1. oxygen vacancy with incorporated hydrogen near the interface between amorphous SiO2 and the amorphous InGaZnO4 beneath it, distance from interface 1 into the amorphous SiO2: 0.3 Å: TASK (remark: one site in one model; the passivant doesn't stay bonded at the defect; its depth differs with its charge; the same calculation in HSE06 missed its lab check) +3/+1 CTL referenced to the VBM of amorphous InGaZnO4 1.15 eV
2. oxygen vacancy with incorporated nitrogen near the interface between amorphous Al2O3 and the amorphous InGaZnO4 beneath it, distance from interface 2 into the amorphous Al2O3: 0.4 Å: HISS (remark: one site in one model; a metastable level in HSE06; the same calculation in HSE06 missed its lab check) 0/-1 CTL referenced to the VBM of amorphous InGaZnO4 2.33 eV